HfS3Se5Sn3 (space group P3m1) was studied in MACE-MPA-0+D3(BJ) (machine-learned potential) (remark: without LO-TO splitting), where its ω_max(Γ) equals 314 cm^-1.

Within DFT-HSE06, BiO6SbSr2 (space group R-3) (remark: without LO-TO splitting) is found to have an ω_max(Γ) of 700 cm^-1.

Within PET-MAD-S 1.6 (machine-learned potential), Na2AcYS4 (space group P2/m) (at 6 GPa) (remark: without LO-TO splitting) is found to have an ω_max(Γ) of 322 cm^-1.

Within MACE-MPA-0 (machine-learned potential), Cd6MgSe5Te2 (space group R3m) (remark: without LO-TO splitting) is found to have an ω_max(Γ) of 286 cm^-1.